First-principles data

Crystal, Space group, System, experiment, Method, Result
tetragonal Cu16Cd7NiO32, I-4, -, -, r2SCAN+U, density 6.70 g/cm³; energy above competing phases 24 meV/atom
hexagonal Zr4Ga3C6, P63/mmc, -, -, r2SCAN, density 6.53 g/cm³; energy above competing phases 162 meV/atom; cohesive energy 6.38 eV/atom; states at Fermi level 0.08 per eV per atom
orthorhombic CsGdMgS3, Cmcm, -, -, r2SCAN, density 3.89 g/cm³; energy above competing phases 23 meV/atom; cohesive energy 4.49 eV/atom
hexagonal HoNiIn, P-62m, no spin, -, r2SCAN, density 9.56 g/cm³; states at Fermi level 0.872 per eV per atom
trigonal Bi2Se, P-3m1, -, -, r2SCAN+rVV10, density 8.67 g/cm³; energy above competing phases 6 meV/atom; cohesive energy 2.84 eV/atom; states at Fermi level 0.05 per eV per atom
CuZnGaSe3, I-42d, -, -, r2SCAN, density 5.45 g/cm³; energy above competing phases 5 meV/atom; cohesive energy 3.29 eV/atom
Ti6N5, C2/m, -, -, r2SCAN+rVV10, density 5.26 g/cm³; energy above competing phases -30 meV/atom; cohesive energy 6.79 eV/atom; states at Fermi level 0.44 per eV per atom
tetragonal TlAlF4, P4/mbm, -, "TlAlF4 (tetragonal, P4/mmm): density = 6.09 g/cm³", r2SCAN+rVV10, density 6.33 g/cm³; energy above competing phases -24 meV/atom; cohesive energy 4.90 eV/atom
monoclinic Ni7MnTa16O48, C2/m, -, -, r2SCAN+U, density 8.36 g/cm³; energy above competing phases 2 meV/atom
cubic PbAl30SiN32, P-43m, no spin, -, r2SCAN, density 3.64 g/cm³; cohesive energy 5.66 eV/atom
half-Heusler HfCoBi, -, -, -, r2SCAN, density 12.74 g/cm³; energy above competing phases -47 meV/atom; cohesive energy 4.78 eV/atom
tetragonal ZrCoSiH, P4/nmm, -, -, r2SCAN, density 6.49 g/cm³; energy above competing phases -9 meV/atom; cohesive energy 5.07 eV/atom; states at Fermi level 0.34 per eV per atom
orthorhombic CeMoN2, Pnma, -, -, r2SCAN, density 8.67 g/cm³; energy above competing phases -91 meV/atom; cohesive energy 6.05 eV/atom; states at Fermi level 0.26 per eV per atom
hexagonal Nb4GeC3, P63/mmc, -, -, r2SCAN, density 7.78 g/cm³; energy above competing phases 17 meV/atom; cohesive energy 7.17 eV/atom; states at Fermi level 0.40 per eV per atom
cubic Hf6Zn6B, Fd-3m, no spin, -, r2SCAN, density 11.13 g/cm³; cohesive energy 4.37 eV/atom; states at Fermi level 0.69 per eV per atom
rhombohedral InAsTe3, R3m, -, -, vdW-DF-cx, density 6.64 g/cm³; energy above competing phases 15 meV/atom
triclinic PdZn15Sn16Sb16P16, P1, -, -, r2SCAN+rVV10, density 5.36 g/cm³; energy above competing phases 49 meV/atom; cohesive energy 3.05 eV/atom; states at Fermi level 0.00 per eV per atom
monoclinic Cu2CdGeSeS3, Cm, -, -, r2SCAN, density 4.93 g/cm³; energy above competing phases 14 meV/atom; cohesive energy 3.50 eV/atom
orthorhombic CsBiZnTe3, Cmcm, -, -, r2SCAN+rVV10, density 6.02 g/cm³; energy above competing phases 1 meV/atom; cohesive energy 2.77 eV/atom
orthorhombic BaIn2Bi, Cmcm, -, -, r2SCAN+rVV10, density 7.06 g/cm³; energy above competing phases 50 meV/atom; cohesive energy 3.10 eV/atom; states at Fermi level 0.39 per eV per atom
NdPt2Si2, P4/nmm, -, -, r2SCAN, density 11.03 g/cm³; energy above competing phases -90 meV/atom; states at Fermi level 0.45 per eV per atom
trigonal Pb2GeTeSe2, P3m1, -, -, r2SCAN+rVV10, density 7.53 g/cm³; energy above competing phases 40 meV/atom; cohesive energy 3.46 eV/atom
orthorhombic Rb7O3F, Cmcm, -, -, r2SCAN, density 3.73 g/cm³; energy above competing phases 36 meV/atom; cohesive energy 2.68 eV/atom
tetragonal HfTaSe, P4/nmm, -, -, optB86b-vdW, density 12.32 g/cm³; energy above competing phases 49 meV/atom; states at Fermi level 0.66 per eV per atom
chalcopyrite CdSnAs2, -, -, density = 5.72 g/cm³ (chalcopyrite), r2SCAN+rVV10, density 5.65 g/cm³; energy above competing phases -52 meV/atom; cohesive energy 2.90 eV/atom
monoclinic NiIr3Ge4, Pm, -, -, r2SCAN, density 12.72 g/cm³; energy above competing phases -1 meV/atom; cohesive energy 5.53 eV/atom; states at Fermi level 0.31 per eV per atom
rhombohedral CaCu5In, R-3m, -, -, r2SCAN, density 7.25 g/cm³; energy above competing phases 14 meV/atom; cohesive energy 3.58 eV/atom; states at Fermi level 0.38 per eV per atom
tetragonal Y5Al2Sn, I4/mcm, -, -, r2SCAN+rVV10, density 4.71 g/cm³; energy above competing phases -1 meV/atom; cohesive energy 4.63 eV/atom; states at Fermi level 0.62 per eV per atom
tetragonal CdZr(AsO4)2, I-4m2, -, -, r2SCAN, density 5.44 g/cm³; energy above competing phases 12 meV/atom; cohesive energy 4.91 eV/atom
rhombohedral CaLa2CoO6, R-3, -, -, r2SCAN, density 6.15 g/cm³; energy above competing phases 17 meV/atom; cohesive energy 6.02 eV/atom
triclinic Li16Tl15Zn16MnS32, P1, -, -, r2SCANh, density 5.25 g/cm³; energy above competing phases 68 meV/atom
trigonal CdAl2, P-3m1, -, -, r2SCAN, density 5.08 g/cm³; energy above competing phases 115 meV/atom; cohesive energy 2.64 eV/atom; states at Fermi level 0.35 per eV per atom